Q: What does r²SCAN give for NaTa3N5 (space group Cmcm)?
A: The ρ × λ (worst axis) is 30.1 ×10⁻¹⁶ Ω m².

Task: estimate the r²SCAN result for tetragonal ordered Hf0.5Zr0.5Ir3 (space group P4/mmm, tetragonal).
Answer: ρ × λ (worst axis) 8.94 ×10⁻¹⁶ Ω m²

Task: estimate the r²SCAN result for tetragonal AuGa8 (space group I4/mmm, tetragonal).
Answer: ρ × λ (worst axis) 7.70 ×10⁻¹⁶ Ω m²

Q: What does r²SCAN give for tetragonal Pd12AgAl3 (space group P4/mmm, tetragonal)?
A: The ρ × λ (worst axis) is 14.2 ×10⁻¹⁶ Ω m².